Calculations on an O atom (in CH3O2S; bonded to S, and to W of the surface; one of 2 alike) of reacted MeSO3H (split into CH3O2S (on W) and OH (on W)) on adsorbate-free W(110) (adsorption density 0.88 nm⁻²) with PBEsol ΔSCF on r2SCAN+rVV10 geometries (remark: its lab check passed, but had no case like this; other products may be lower) yield a core-level O 1s binding energy (from the Fermi level, calibrated to one measured line) of 531.51 eV. With PBEsol ΔSCF on r2SCAN+rVV10 geometries, we obtain for a surface O atom (bonded to H and Al, and to Ti of the adsorbate; 0.3 Å below the adsorbate-free surface's top heavy atom) beside intact adsorbed TiCl4 on amorphous Al2O3 with 7.2 OH per nm² (coverage 0.90 per nm²) (remark: its lab check passed, but had no case like this; one small patch, and a learned potential made the glass; the surface is metastable, as it has a lower form) a core-level O 1s binding energy (from the vacuum level of the adsorbate-free surface, calibrated to one measured line) of 537.24 eV and a core-level O 1s binding-energy shift (relative to the substrate's own line) of 1.20 eV. With r2SCAN ΔSCF on r2SCAN+rVV10 geometries, we obtain for a surface O atom (bonded to 3 Cu, and to Hf of the adsorbate; 0.3 Å above the adsorbate-free surface's top heavy atom; one of 2 alike) beside the adsorbed product of the step HfCl4 → HfCl3* + Cl* on clean Cu$_{2}$O(111) (adsorption density 0.81 nm⁻²) (remark: its lab check passed, but had no case like this; another termination may be more stable; the surface is metastable, as it has a lower form; the product may have lower forms; less sure, as electrons probably drifted into a level that the hole pulls down) a core-level O 1s binding energy (from the vacuum level of the adsorbate-free surface, calibrated to one measured line) of 535.61 eV, a core-level O 1s binding-energy shift (relative to the substrate's own line) of -0.12 eV and a final-state (screening) part of the O 1s shift (relative to the substrate's own line) of 0.06 eV. Calculations on an O atom (bonded to 2 Al at 1.73 to 1.84 Å and 1 Mg at 1.93 Å; bonded to the added Mg; 3.8 Å into the amorphous Al2O3 from the electrode's outer plane) at Mg on Al's site (2.5 Å into the amorphous Al2O3 from the electrode's outer plane) in a stack of Mo(110)/a-Al$_{2}$O$_{3}$/Mo(110) (+6.2 O/nm²) with PBEsol ΔSCF on r2SCAN geometries (remark: atoms' shifts narrowly missed their lab check; one small model of the interface; the stack has a lower, rebuilt form; the oxide's binding energies are probably too high) yield a core-level O 1s binding energy (from the Fermi level, calibrated to one measured line) of 530.98 eV. Calculations on an O atom (bonded to 3 Zr at 2.08 to 2.24 Å and 1 La at 2.34 Å; bonded to the added La; 4.6 Å into the monoclinic ZrO2(010) from the electrode's outer plane) at La on Zr's site (2.8 Å into the monoclinic ZrO2(010) from the electrode's outer plane) in a stack of monoclinic ZrO2(010) between TiN(001) electrodes with 5.5 more O per nm² with PBEsol ΔSCF on r2SCAN geometries (remark: atoms' shifts narrowly missed their lab check; one small model of the interface; includes a wider rearrangement of the stack; the oxide's binding energies are probably too high) yield a core-level O 1s binding energy (from the Fermi level, calibrated to one measured line) of 530.62 eV. With r2SCAN ΔSCF on r2SCAN+rVV10 geometries, we obtain for an O atom (in C3H9HfO3; bonded to C and Hf; one of 3 alike) of the adsorbed product of the step Si-H* + Hf(OMe)4 → Si-Hf(OMe)3* + MeOH on (2×1)-reconstructed Si(100) surface with each dimer atom capped by one H (adsorption density 0.85 nm⁻²) (remark: its lab check passed, but had no case like this; the product may have lower forms) a core-level O 1s binding energy (from the vacuum level of the adsorbate-free surface, calibrated to one measured line) of 536.71 eV. Calculations on an O atom (in CO; bonded to C) of reacted tricarbonyl(1,3-cyclohexadiene)ruthenium (split into C8H8O2Ru (on Ru) and CO (on Ru)) on bare Ru(0001) (coverage 0.99 per nm²) with RPBE ΔSCF on r2SCAN+rVV10 geometries (remark: its lab check passed, but had no case like this; other products may be lower) yield a core-level O 1s binding energy (from the Fermi level, calibrated to one measured line) of 530.33 eV. Calculations on a surface O atom (bonded to Si, and to O of the adsorbate; 1.8 Å below the adsorbate-free surface's top heavy atom) beside adsorbed atomic O on α-quartz SiO2(0001) with 9.7 geminal silanols per nm² (coverage 0.70 per nm²) with HSE06 ΔSCF on r2SCAN+rVV10 geometries (remark: its lab check passed, but had no case like this; at best metastable, as a reacted form is lower; a bond of the surface opens; less sure, as electrons probably drifted into a level that the hole pulls down) yield a core-level O 1s binding energy (from the vacuum level of the adsorbate-free surface, calibrated to one measured line) of 539.15 eV and a core-level O 1s binding-energy shift (relative to the substrate's own line) of 1.17 eV. With HSE06 ΔSCF on r2SCAN+rVV10 geometries, we obtain for a surface O atom (bonded to 2 Hf, and to Ru of the adsorbate; 0.7 Å below the adsorbate-free surface's top heavy atom) beside the adsorbed product of the step O-H* + Ru(EtCp)2 → O-Ru(EtCp)* + EtCpH on hydroxylated monoclinic HfO$_{2}$ (-111) facet with 2.3 terminal OH and 2.3 μ-OH groups per nm² (adsorption density 0.76 nm⁻²) (remark: its lab check passed, but had no case like this; the product may have lower forms) a core-level O 1s binding energy (from the vacuum level of the adsorbate-free surface, calibrated to one measured line) of 534.76 eV and a core-level O 1s binding-energy shift (relative to the substrate's own line) of -0.44 eV. With r2SCAN ΔSCF, we obtain for an O atom (bonded to 4 Hf at 2.09 to 2.58 Å; 2.4 Å from the defect's centre; 4.0 Å into the amorphous HfO2 from the electrode's outer plane) at an O vacancy (4.5 Å into the amorphous HfO2 from the electrode's outer plane) in a stack of HfO$_{2}$/SiO$_{2}$ (both amorphous) between (001)-oriented TiN electrodes with O added at an areal density of 1.7 nm⁻² (remark: atoms' shifts narrowly missed their lab check; one small model of the interface; a lower structure may be missing; the oxide's binding energies are probably too high) a core-level O 1s binding energy (from the Fermi level, calibrated to one measured line) of 531.28 eV. With r2SCAN ΔSCF on r2SCAN+rVV10 geometries, we obtain for a surface O atom (bonded to Zn and Ga, and to Si of the adsorbate; 0.5 Å below the adsorbate-free surface's top heavy atom) beside reacted trisilylamine (split into H8NSi3 (on O) and H (on Ga)) on OH-terminated amorphous InGaZnO$_{4}$ (6.9 OH nm⁻²) (adsorption density 0.86 nm⁻²) (remark: its lab check passed, but had no case like this; one small patch, and a learned potential made the glass; the surface is metastable, as it has a lower form; other products may be lower) a core-level O 1s binding energy (from the vacuum level of the adsorbate-free surface, calibrated to one measured line) of 536.08 eV, a core-level O 1s binding-energy shift (relative to the substrate's own line) of 1.53 eV, an initial-state part of the O 1s shift (relative to the substrate's own line) of 0.67 eV and a final-state (screening) part of the O 1s shift (relative to the substrate's own line) of 0.86 eV. Calculations on an O atom (bonded to C, and to Ti of the surface) of intact adsorbed tBuCOOH on bare TiN(100) (coverage 0.86 per nm²) with PBEsol ΔSCF on r2SCAN+rVV10 geometries (remark: its lab check passed, but had no case like this; at best metastable, as a reacted form is lower; the hole is probably overscreened in this small cell) yield a core-level O 1s binding energy (from the Fermi level, calibrated to one measured line) of 531.35 eV. Calculations on a surface O atom (bonded to 3 Ti; 3.5 Å below the surface's top heavy atom) of (001)-oriented anatase TiO$_{2}$ after surface hydroxylation (4.7 × 10¹⁴ terminal OH groups/cm²) with PBEsol ΔSCF on r2SCAN+rVV10 geometries (remark: the real surface's full reconstruction is left out) yield a core-level O 1s binding energy (from the vacuum level, calibrated to one measured line) of 535.67 eV. With PBEsol ΔSCF on r2SCAN+rVV10 geometries, we obtain for a surface O atom (bonded to 6 La; 3.2 Å below the surface's top heavy atom; one of 2 alike) of hydroxylated hexagonal La2O3(0001), with 10.0 OH per nm² (remark: its lab check passed, but had no case like this; one of several forms of this termination; the surface is metastable, as it has a lower form; a little less sure, as it converged slowly) a core-level O 1s binding energy (from the vacuum level, calibrated to one measured line) of 532.09 eV. With PBEsol ΔSCF on r2SCAN+rVV10 geometries, we obtain for an O atom (in C4FeO4; bonded to C; one of 4 alike) of reacted Fe(CO)5 (split into C4FeO4 (on Cu) and CO (on Cu)) on adsorbate-free Cu(111) (adsorption density 1.14 nm⁻²) (remark: its lab check passed, but had no case like this; other products may be lower) a core-level O 1s binding energy (from the Fermi level, calibrated to one measured line) of 531.68 eV. Calculations on an O atom (bonded to H and C, and to Ti of the surface) of intact adsorbed acetic acid on bare C54-TiSi2(001) (coverage 0.64 per nm²) with PBEsol ΔSCF on r2SCAN+rVV10 geometries (remark: its lab check passed, but had no case like this; the thin slab distorts; the surface is metastable, as it has a lower form) yield a core-level O 1s binding energy (from the Fermi level, calibrated to one measured line) of 533.88 eV.